Computed values

Task: estimate the rev-vdW-DF2//r2SCAN+rVV10 result for the ligand transfer F* + Al(CH3)3 → CH3* + AlF(CH3)2, which hands CH3 to a top Si atom (originally bonded to 3 O and 1 F) on amorphous SiO2 with 4.1 F per nm² (1.45 nm² cell) (remark: not checked against measurements; one patch of a glass that a learned potential made).
Answer: adsorption energy of the unreacted molecule (negative = exothermic) -0.53 eV, ΔE_rxn (separated reactants → separated products) -0.77 eV, energy of the adsorbed product state with respect to the separated reactants -1.31 eV and E_des of the gaseous product 0.55 eV